Simulation summary

Within mBJ, AuSr2AsO6 in C2/m, #12 (biaxial ε_∥ = -0.75%, (010) plane) is found to have an effective mass of electrons of 2.63 mₑ. Within PBEsol+D3, CdLiI3 in C2/m, #12 is found to have an effective mass of electrons of 0.35 mₑ. Ag2ZnSiSe2Te2 in C2 (+1% uniaxial strain along [100]) was studied in DFT-r2SCAN, where its effective mass of electrons equals 0.11 mₑ. CsKPdSe2 in Imm2 was studied in DFT-r2SCAN, where its effective mass of electrons equals 0.75 mₑ. Within MS-PBEl, ScB4N5 in I-4, #82 (remark: doubtful) is found to have an effective mass of electrons of 1.79 mₑ. Ca3Nb2O8 in R-3m was studied in DFT-HSE06, where its effective mass of electrons equals 0.46 mₑ. Within DFT-r2SCAN, ordered Hf0.5Ti0.5O2 in Pm, #6 (using the HfZrO4 cell parameters) (remark: doubtful) is found to have an effective mass of electrons of 2.29 mₑ. ZrTeSe4 in C2/m, #12 (biaxial ε_∥ = +1.5%, (100) plane) was studied in r²SCAN+D3(BJ), where its effective mass of electrons equals 0.14 mₑ. Within TASK, Cd3Hg2ZnS6 in P3m1 is found to have an effective mass of electrons of 0.20 mₑ. Within DFT-r2SCAN, ordered Sn0.25Si0.75O2 in Immm, #71 is found to have an effective mass of electrons of 0.36 mₑ. Within LDA+U, ordered Mg0.5Zn0.5O in P3m1, #156 (+1.5% strain applied along the [11-20] axis) is found to have an effective mass of electrons of 0.28 mₑ. C10H22MnN4O16P4 in P-1, #2 (5 GPa) was studied in r²SCAN+rVV10+SOC (remark: doubtful), where its effective mass of electrons equals 6.69 mₑ. Within DFT (LDA), Lu2Sr2BaO6 in I4/mmm, #139 is found to have an effective mass of electrons of 1.13 mₑ. scandium oxybromide in C2/m, #12 (using the ScOI cell parameters) was studied in HSE06+D3(BJ) (remark: doubtful), where its effective mass of electrons equals 1.69 mₑ. Y2ScInN4 in Pmm2 was studied in DFT-r2SCAN, where its effective mass of electrons equals 0.32 mₑ. Sc2Ba2O5 in P4/mmm, #123 was studied in DFT-PBEsol, where its effective mass of electrons equals 0.71 mₑ.